DFT results

ordered AlGaSe2Te0.5S0.5 (P1) by M06-2X → computed band gap Eg 5.19 eV
TiTa2Ge2 (P4/mbm), (100) surface, 6.7 Å film by PBEsol → computed band gap Eg 0.00 eV
Be6SeS5 (P31m) by HSE06+D3 → computed band gap Eg 4.48 eV
Ba2Sr2N2FBr (P2/m) by HSE06 → computed band gap Eg 2.29 eV
CdHfF6 (Fm-3m), (001) facet, 4.2 Å film by HISS+SOC → computed band gap Eg 7.50 eV
cobalt distannide (CoSn2) (I4/mcm), (100) facet, 12.6 Å film by HSE06 → computed band gap Eg 0.00 eV
TaVRuAl (F-43m), (110) surface, 6.6 Å film by PBEsol → computed band gap Eg 0.00 eV
KRuO3 (R-3m) by HSE06 → computed band gap Eg 0.00 eV
Hf2WIrO8 (Cmm2), (010) facet, 10.2 Å film by HISS → computed band gap Eg 0.00 eV
CaNbO3 (R3c), (11-20) facet, 8.3 Å film by HSE06 → computed band gap Eg 0.00 eV
Ca2Pd2TeSeO12 (C2) by HSE06 → computed band gap Eg 3.55 eV
LaAuS2 (C2/m), (010) facet, 9.2 Å film by HSE06 → computed band gap Eg 2.64 eV
GdPd2Si (Pnma), (100) facet, 11.0 Å film by HISS → computed band gap Eg 0.00 eV
tellurium-I, (0001) facet, 7.9 Å film by HSEsol → computed band gap Eg 0.00 eV [expt.: bulk Te (P3121): band gap = 0.34 eV (bulk)]
GeSc2Te4 (I-4m2), (100) facet, 14.6 Å film by PBEsol → computed band gap Eg 0.46 eV
Fe4PdNi5 (Pmmm) by BEEF-vdW → computed band gap Eg 0.00 eV
YPd2Sb (P6_3/mmc), (11-20) facet, 11.3 Å film by HSE06 → computed band gap Eg 0.00 eV
MgCoGe (P4/nmm), (100) surface, 17.3 Å film by HSE06 → computed band gap Eg 0.00 eV
ordered Ba0.5Sr0.5MgIn3 (C222) by LDA → computed band gap Eg 0.00 eV
ordered Cs0.5Li0.5I (P4/nmm), (001) facet, 10.5 Å film by r2SCAN → computed band gap Eg 4.28 eV
ordered Cs0.875Na0.125Te (Cm) by vdW-DF-cx → computed band gap Eg 0.99 eV
Nb6Mo5Rh (Immm), (001) facet, 20.3 Å film by HSE06 → computed band gap Eg 0.00 eV
BeCd4SeS4 (P1) by HSE06 → computed band gap Eg 2.41 eV
TiVRhGa (F-43m), (110) surface, 8.6 Å film by HSE06 → computed band gap Eg 0.00 eV
CoNbGe2 (P4/nmm), (100) facet, 9.2 Å film by LDA → computed band gap Eg 0.00 eV
Cu3AgAu4O8 (Pm) by LDA → computed band gap Eg 0.00 eV
Nb6Mo6Pb2SiGe (R3) by WC → computed band gap Eg 0.00 eV
Pt4TiPd3Si2Ge2 (I4mm) by PBEsol → computed band gap Eg 0.00 eV
BaIrIn2 (Cmcm), (110) surface, 8.2 Å film by HSE06 → computed band gap Eg 0.00 eV
Au2Sb (P6_3/mmc), (11-20) facet, 10.4 Å film by HSE12s → computed band gap Eg 0.00 eV
LaIr2B2C (I4/mmm), (100) facet, 9.6 Å film by PBEsol → computed band gap Eg 0.00 eV
Zr2CoNi3Ge3 (Amm2) by HSE06 → computed band gap Eg 0.00 eV